First-principles data

| crystal | space group | case | lab value | functional | lowest direct QP gap from one-shot GW starting from HSE06 [eV] | smallest vertical gap relative to the band gap Eg, both from HSE06-based G₀W₀ [eV] |
|---|---|---|---|---|---|---|
| beta-As₂Te₃ | R3̄m, #166 | start: HSE06 | As2Te3 (C2/m): band gap 1.0 eV (298 K) | G0W0 from HSE06 | 0.36 | 0.02 |